{"compound": "rock salt gallium telluride", "space_group": "Fm-3m, No. 225", "system": "+2.25% shear strain between [001] and [110]", "method": "DFT-HSE06", "lowest zone-center optical phonon frequency (negative if imaginary) [cm⁻¹]": 71.21}
{"compound": "Bi2SrO6", "space_group": "P-31m, No. 162", "system": "+1.5% biaxial strain in the (10-10) plane", "method": "DFT-HSE06", "lowest zone-center optical phonon frequency (negative if imaginary) [cm⁻¹]": 89.28}
{"compound": "Cr3Si-type RhNb3", "system": "+1% uniaxial strain along [110], other dimensions held", "method": "DFT-HSE06", "lowest zone-center optical phonon frequency (negative if imaginary) [cm⁻¹]": 108.8}
{"compound": "SrCaZr2O6", "space_group": "Imm2", "system": "on the lattice of SrCaTi2O6", "method": "DFT-r2SCAN", "lowest zone-center optical phonon frequency (negative if imaginary) [cm⁻¹]": -98.77}
{"compound": "RbYF4", "space_group": "P4/mmm", "method": "DFT-PBEsol", "lowest zone-center optical phonon frequency (negative if imaginary) [cm⁻¹]": 92.64, "mean κ_lat (T = 300 K) [W m-1 K-1]": 3.861, "basal-plane (⊥ c) lattice thermal conductivity at T = 300 K [W m-1 K-1]": 4.517, "κL,c(300 K) [W m-1 K-1]": 2.549, "isotopically pure lattice thermal conductivity κ_pure at 300 K, averaged over x, y and z [W m-1 K-1]": 3.866}
{"compound": "Al2BiLaO6", "space_group": "R3, No. 146", "method": "SevenNet-l3i5 (machine-learned potential)", "lowest zone-center optical phonon frequency (negative if imaginary) [cm⁻¹]": 89.15}
{"compound": "B3GaAs4", "space_group": "P3m1, No. 156", "system": "on the lattice of B3GaP4", "method": "DFT-PBEsol", "lowest zone-center optical phonon frequency (negative if imaginary) [cm⁻¹]": 42.84}
{"compound": "ordered In0.5Ga0.25Al0.25Sb", "space_group": "P3m1, No. 156", "method": "PET-OMAD-S (machine-learned potential)", "lowest zone-center optical phonon frequency (negative if imaginary) [cm⁻¹]": 29.78}